| formula | symmetry | system | functional | remark | result |
|---|---|---|---|---|---|
| sellaite (MgF2) | - | substitutional rhodium impurity at the magnesium site | DD-RSH-CAM | less sure for a partly filled d or f shell; the host's gap may be too wide | ε(1+/0) − E_v 7.47 eV; E_c − ε(1+/0) 6.75 eV; ε(0/1-) − E_v 9.59 eV; E_c − ε(0/1-) 4.63 eV |
| hafnium zirconium oxide HfZrO4 | #7 | yttrium–yttrium defect pair (Y_Hf–Y_Zr), ordered phase of the alloy, minimum-energy defect configuration at each q | DD-r2SCAN | the pair may not be bound; its two charges lie on unlike sites or axes; not checked against measurements | ε(0/2-) − E_v 1.15 eV; pressure coefficient of ε(0/-2) − E_V -9 meV/GPa; pressure coefficient of the depth of the (0/-2) charge transition level below the conduction band edge 23 meV/GPa |
| cross-layer C_SeV_Se complex in suspended monolayer 2H-MoSe2 | - | - | r2SCAN+rVV10 with spin–orbit coupling | such values missed their lab check | ε(1-/2-) − E_v 2.06 eV; E_c − ε(1-/2-) -0.60 eV; vacuum-aligned ε(-1/-2) -3.42 eV |
| Zn2SnO4 | P4122 | interstitial Ag | r2SCAN with HSE06 band edges + a hydrogenic model with r2SCAN's band mass | a lower state may be missing; less sure for a partly filled d or f shell; the host's gap may be too narrow | ε(1+/0) − E_v 3.24 eV; E_c − ε(1+/0) 0.03 eV |
| orthorhombic tantalum nitride Ta3N5 | #63 | platinum interstitial | r2SCAN with HSE06 band edges | a lower state may be missing; spin-orbit coupling matters here, and is left out; less sure for a partly filled d or f shell; a charge may not be stable | ε(4+/2+) − E_v 0.10 eV; E_c − ε(4+/2+) 2.17 eV |
| beta-Si3N4 | P63/m | C on N's site next to C on Si's site, in its lowest form at each charge | HSE06 | its two charges lie on unlike sites or axes; not checked against measurements | ε(0/1-) − E_v 2.26 eV; pressure coefficient of ε(0/-1) − E_V 38 meV/GPa; pressure coefficient of the depth of the (0/-1) charge transition level below the conduction band edge -24 meV/GPa |
| monoclinic As2Se3 | #12 | tantalum interstitial | HSE06 | a lower state may be missing; the guest may have taken a host atom's site; spin-orbit coupling matters here, and is left out; less sure for a partly filled d or f shell; a charge may not be stable; an unsure finite-size correction; this method missed its lab check | ε(5+/3+) − E_v 0.19 eV; E_c − ε(5+/3+) 0.83 eV |
| cubic magnesium zinc selenide MgZn3Se4 | #215 | substitutional hydrogen impurity at the selenium site, alloy with an ordered atomic arrangement | HSE06 | the host's gap may be too narrow; this method missed its lab check | ε(1+/1-) − E_v 2.23 eV; E_c − ε(1+/1-) 0.40 eV |
| an extra Ni atom in amorphous In2O3 | - | mean over cells' lowest sites | r²SCAN | not checked against measurements; a learned potential made the glass; charge or spin leaves the guest in some cells; an electronic state is unsure | ε(3+/2+) − E_v 0.67 eV |
| α-Al2O3 | - | magnesium–magnesium defect pair (Mg_Al–Mg_Al), most favourable atomic arrangement for each defect charge | DD-r2SCAN | not checked against measurements | ε(0/1-) − E_v 1.87 eV; pressure coefficient of ε(0/-1) − E_V -3 meV/GPa; pressure coefficient of the depth of the (0/-1) charge transition level below the conduction band edge 53 meV/GPa |
| beta-Ga2O3 | #12 | substitutional phosphorus impurity at the oxygen site, O site, CN = 3 (Ga), d_avg = 1.91 Å, M = 0 μB (q = +1), 1 μB (q = 0), metastable at q = +1 | HSE06 | one charge is never the lowest (negative U) | ε(1+/0) − E_v 3.14 eV; E_c − ε(1+/0) 1.07 eV |
| Mo-site Nb next to a S-site F in an unsupported 2H-MoS2 monolayer | - | - | HSE06 | such values missed their lab check | ε(1+/0) − E_v -0.19 eV; E_c − ε(1+/0) 2.42 eV; vacuum-aligned ε(+1/0) -6.57 eV; ε(0/1-) − E_v 2.03 eV; E_c − ε(0/1-) 0.19 eV; vacuum-aligned ε(0/-1) -4.35 eV |
| monoclinic scandium aluminum nitride ScAl7N8 | #8 | substitutional niobium impurity at the scandium site, alloy with an ordered atomic arrangement | G0W0 from r2SCAN + r2SCAN relaxation energies | less sure for a partly filled d or f shell; the host's gap may be too narrow; not converged with the cell's size; not checked against measurements | ε(2+/1+) − E_v 3.29 eV |
| hexagonal GaN | - | phosphorus–gallium defect pair (P_N–Ga_i), M_tot = 0 μ_B at q = +3, M_tot = 1 μ_B at q = +2, metastable state at q = +2 | r²SCAN | one charge is never the lowest (negative U); this method missed its lab check | ε(3+/2+) − E_v 1.60 eV; E_c − ε(3+/2+) 0.77 eV |
| ferroelectric LiTaO3 | R3c | Pb on Li's site | DD-RSH-CAM | spin-orbit coupling matters here, and is left out | ε(3+/1+) − E_v 3.37 eV; E_c − ε(3+/1+) 3.17 eV |
| bixbyite In2O3 | Ia-3 | interstitial F | HSE06 | a lower state may be missing; the guest may have taken a host atom's site; the host's gap may be too narrow; this method missed its lab check | ε(1+/1-) − E_v 1.42 eV; E_c − ε(1+/1-) 1.19 eV |